Simulation summary

TiPtS4 in P2/m; DFT-PBE (remark: doubtful: it includes the strain energy of another functional's geometry); heat of formation -0.80 eV per atom
ZnPb2S2Se in Cm; DFT (LDA); density 7.112 g/cm^3; average nearest-neighbor distance 2.482 Å; unit-cell parameter a 16.67 Å; b 4.056 Å; unit cell dimension c 4.387 Å; conventional-cell β 101.4 °